| compound | case | theory | remark | result |
|---|---|---|---|---|
| an O vacancy near the interface of orthorhombic HfO2(100) on amorphous SiO2 | 0.7 Å into the orthorhombic HfO2 from interface 1 | r²SCAN | one site in one model; the same calculation in HSE06 missed its lab check | trap energy above the o-HfO2 valence band maximum, +1/0 transition 4.13 eV |
| H_i near the o-HfO2(100)/a-Al2O3 interface | depth of 0.2 Å in amorphous Al2O3 from interface 1, 1 O neighbor(s) in charge state +1, 2 Al neighbor(s) in charge state -1 | HISS | one site in one model; a metastable level in HSE06; the H stays a proton, with its electrons on the stack's own atoms; its depth differs with its charge; the same calculation in HSE06 missed its lab check | trap energy above the o-HfO2 valence band maximum, 0/-1 transition 3.23 eV |